r2SCAN gives SnSe2 (No. 227) a bulk modulus B0 of 37 GPa. SevenNet-l3i5 (machine-learned potential) predicts that TiNbC (No. 156) has a formation enthalpy of -0.6 eV/atom. PBE predicts that the (010) facet of WNbO4 (No. 65) (10.6 Å thick film) has a surface energy of 1.1 J/m^2. PW91 gives the neutral V_Ta defect (site 1 of 2) in MgHfTa2O8 (No. 5) (24 atoms per supercell) a cell spin magnetic moment of 5 μB and a max. atomic spin moment ms of 1.111 μB.